| Formula | Space group | Case | Functional | Remark | Result | expt. |
|---|---|---|---|---|---|---|
| CaNi2P2 | I4/mmm, tetragonal | neutral Ca vacancy, 25-atom supercell, referenced to the pure elements | MACE-MPA-0 (machine-learned potential) | - | E_f 3.0 eV | - |
| N3Ta2V | P-6, hexagonal | Hf-for-Ta substitution (6-fold site), doped with 8.33% hafnium | DFT-r2SCAN | - | lattice parameter a 5.120 Å; unit-cell parameter c 2.845 Å; average bond length at the dopant site (6 nearest neighbors) 2.177 Å; relative change in mean atomic volume 0.465 % | - |
| face-centered cubic cobalt(111) slab | - | 16.2-Å-thick slab | PW91 | - | calculated energy band gap 0.0 eV | bulk Co (A1, Fm-3m): band gap = 0 eV (metallic, no gap) |
| Cu3Ni2 | - | (001)-oriented film, approximately 13 Å thick, {110} in cubic notation | DFT-PBE | - | lattice parameter a 2.526 Å; lattice constant b 3.583 Å; mean nearest-neighbour distance 2.464 Å; distance between the outermost atomic planes 11.21 Å | - |
| PbSe2Ta(11-20) slab | P-6m2, hexagonal | 3.4-Å-thick slab | DFT-PBEsol | - | calculated energy band gap 0.0 eV | bulk PbSe2Ta (P-6m2): band gap = 0 eV (a metal, no gap) |
| chlorargyrite (silver chloride) | - | (001)-oriented surface, 22.2-Å-thick slab | DFT (LDA) | doubtful: it includes the strain energy of another functional's geometry | γ_surf 0.4 J/m^2 | - |
| AlAsGaSb | R3m, rhombohedral | neutral Al vacancy, 28-atom supercell | DFT-PBE | doubtful | M_tot per cell 0.319 Bohr magnetons; largest single-site spin moment (m_max) 0.045 Bohr magnetons | - |
| CIPSe | P-31c, trigonal | - | PBE+D3(BJ) | - | lattice parameter a 6.356 Å; unit-cell parameter c 12.97 Å; D_calc 5.225 g/cm³; mean nearest-neighbour distance 2.315 Å; mean interlayer d-spacing 6.487 Å | a = 6.392 Å (trigonal) |